Simulation summary

Calculations on adsorbed OH on Al/Cu-terminated η2-CuAl(001), axes b < c < a (slab cell with a surface area of 1.23 nm²) with RPBE//rev-vdW-DF2 (remark: not checked against measurements; the surface itself rearranges; at best metastable in rev-vdW-DF2; lies above a mixture of thinner and denser layers in rev-vdW-DF2; may be far too high, as forms that rebuild the surface were set aside) yield an average formation energy per adsorbate with respect to H₂O and H₂ gases, 8.1 adsorbates/nm² of -1.01 eV and an average formation energy per adsorbate with respect to H₂O and H₂ gases, 12.2 adsorbates/nm² of -0.77 eV.
With r²SCAN+rVV10//rev-vdW-DF2, we obtain for layer of N adatoms on the (0001) surface of Ti₅Si₃ with mixed Si-Ti termination (slab cell with a surface area of 1.44 nm²) (remark: not checked against measurements; the surface itself rearranges; a forced packing, past saturation; run without spin, with rev-vdW-DF2's change with spin added; the program warned about an electronic state) a mean reaction energy per adsorbate for forming the adlayer from N₂(g), at 20.1 nm⁻² of -1.55 eV.
Calculations on Al-terminated NiAl(100) with an adlayer of O atoms (slab cell with a surface area of 1.0 nm²) with RPBE//rev-vdW-DF2 (remark: not checked against measurements; the surface itself rearranges; lies above a mixture of thinner and denser layers in rev-vdW-DF2) yield a mean reaction energy per adsorbate for forming the adlayer from O₂(g), at 6.0 nm⁻² of -3.91 eV.
With rev-vdW-DF2, we obtain for an adlayer of atomic N on Al/Cu-terminated θ-CuAl2(101) (1.41 nm² cell) (remark: not checked against measurements; the surface itself rearranges; may be far too high, as forms that rebuild the surface were set aside) a mean reaction energy per adsorbate for forming the adlayer from N₂(g), at 10.7 nm⁻² of -1.04 eV, a mean reaction energy per adsorbate for forming the adlayer from N₂(g), at 11.4 nm⁻² of -1.00 eV and a mean reaction energy per adsorbate for forming the adlayer from N₂(g), at 12.1 nm⁻² of -0.99 eV.